compound & symmetry & method & result \\
\hline
barium ferromolybdate & No. 71 & r2SCAN+U & Néel temperature 15 K; T$_{ord}$ (mean field) 27 K; Weiss temperature -34 K \\
LaCu$_4$Si$_2$ & No. 65 & r²SCAN & zz component of the La electric-field-gradient tensor in its principal axis system -1.81 ×10²¹ V/m²; η of the EFG at La 0.55; absolute value of the nuclear quadrupole coupling constant of lanthanum 9.00 MHz; La NQR frequency ν$_{NQR}$ (highest line) 1.87 MHz; zz component of the Si electric-field-gradient tensor in its principal axis system 3.15 ×10²¹ V/m²; η of the EFG at Si 0.09 \\